Formula  Space group  Theory  Formation energy [eV per atom]
tetragonal F₈K₃Np  I4/mmm  DFT-r2SCAN  -3.4
tetragonal InPd₂SnSr  P4/nmm  DFT-r2SCAN  -0.7
tetragonal MoNb₂Ti  P4/mmm  DFT-r2SCAN  0.0
tetragonal Ni₁₄TaTi  P4/mmm  DFT-r2SCAN  -0.2
tetragonal GaRh₄SiZn₂  P4/mmm  DFT-r2SCAN  -0.7
rhombohedral VZn₃  R3̄m  DFT-r2SCAN  -0.1
hexagonal Ni₁₂Pt₂Si₇  P6̄  DFT-r2SCAN  -0.5
monoclinic C₁₆H₁₃N₃O  Pc  r²SCAN+rVV10  -0.1
monoclinic C₁₈H₁₄N₂O₄Zn  C2/c  r²SCAN+rVV10  -0.2
orthorhombic langbeinite-type Cd₂K₂O₁₂S₃  -  DFT-r2SCAN  -1.7
MgFe6Ge4  R-3m  DFT-r2SCAN  -0.1
orthorhombic CaCuSe₃Sr  Cmcm  r²SCAN+rVV10  -1.5
rhombohedral Cu₂MgO₄  R3m  DFT-r2SCAN  -1.2
orthorhombic K₂P₃  Fmmm  r²SCAN+rVV10  -0.6
rhombohedral Nb₂S₄Se₂Ti  R3m  r²SCAN+rVV10  -1.2
monoclinic Fe₂LiMn₂O₁₆P₄  Pm  r²SCAN+U  -2.3